First-principles data

compound  symmetry  method  result
chalcopyrite MgSiAs2  I-42d  GGA-PBEsol  Hill shear modulus 27.00 GPa; E_Hill 70.81 GPa; elastic stiffness constant C11 99.37 GPa; elastic stiffness constant C12 45.87 GPa; elastic stiffness constant C13 53.17 GPa
La2GeCl2  R-3m, No. 166  MACE-MPA-0+D3(BJ) (machine-learned potential)  Hill shear modulus 13.57 GPa; E_Hill 35.42 GPa; elastic stiffness constant C11 70.04 GPa; elastic stiffness constant C12 28.16 GPa; elastic stiffness constant C13 16.04 GPa; elastic stiffness constant C33 34.21 GPa